Computed values

## stannite-type Cu2ZnGeS4
perturbation theory (r2SCAN) results
electronic permittivity, as AMSET was given it: 8.1

## ZnAs (space group Pbca), temperature: 900, bands: hse06, carriers: holes, doping: 19
perturbation theory (r2SCAN) results
electronic permittivity, as AMSET was given it: 16.5

## tetragonal Li2BaGeSe4 (space group I-42m, no. 121), temperature: 300, bands: hse06, carriers: holes, doping: 19
perturbation theory (r2SCAN) results
electronic permittivity, as AMSET was given it: 5.2

## tetragonal CaSn4Te5 (space group I4/m, no. 87), temperature: 600, bands: hse06, carriers: holes, doping: 19
perturbation theory (r2SCAN) results
electronic permittivity, as AMSET was given it: 30.3

## orthorhombic Ag2PdO2 (space group Immm, no. 71), temperature: 300, bands: hse06, carriers: electrons, doping: 19
perturbation theory (r2SCAN) results
electronic permittivity, as AMSET was given it: 10.1

## tetragonal Ag6Sn9GeP12 (space group I-4, no. 82), temperature: 900, bands: hse06, carriers: electrons, doping: 19
perturbation theory (r2SCAN) results
electronic permittivity, as AMSET was given it: 16.0

## spinel ZnGa2O4 (space group Fd-3m, no. 227), temperature: 300, bands: hse06, carriers: electrons, doping: 19
perturbation theory (r2SCAN) results
electronic permittivity, as AMSET was given it: 3.8

## α-Ga2O3 (space group R-3c), temperature: 300, bands: hse06, carriers: electrons, doping: 19
perturbation theory (r2SCAN) results
electronic permittivity, as AMSET was given it: 4.0

## triclinic Hg11ZnS12 (space group P1, no. 1), temperature: 600, bands: hse06, carriers: electrons, doping: 19
perturbation theory (r2SCAN) results
electronic permittivity, as AMSET was given it: 6.6

## tetragonal LiMgSb (space group P4/nmm, no. 129), temperature: 900, bands: hse06, carriers: holes, doping: 19
perturbation theory (r2SCAN) results
electronic permittivity, as AMSET was given it: 8.7

## orthorhombic ordered CdTe0.25Se0.75 (space group Pmm2, no. 25)
perturbation theory (r2SCAN) results
electronic permittivity, as AMSET was given it: 6.9

## SbBr3 (space group Pnma)
perturbation theory (r2SCAN) results
electronic permittivity, as AMSET was given it: 4.2

## triclinic CuAgP4 (space group P-1, no. 2), temperature: 600, bands: hse06, carriers: holes, doping: 19
perturbation theory (r2SCAN) results
electronic permittivity, as AMSET was given it: 13.7

## cubic Sr2Ge (space group Fm-3m, no. 225), temperature: 600, bands: hse06, carriers: electrons, doping: 19
perturbation theory (r2SCAN) results
electronic permittivity, as AMSET was given it: 9.6

## rhombohedral LuAgMgTe3 (space group R3m, no. 160)
perturbation theory (r2SCAN) results
electronic permittivity, as AMSET was given it: 8.3

## rhombohedral Mg5SiSb2 (space group R-3m, no. 166), temperature: 300, bands: hse06, carriers: electrons, doping: 19
perturbation theory (r2SCAN) results
electronic permittivity, as AMSET was given it: 12.0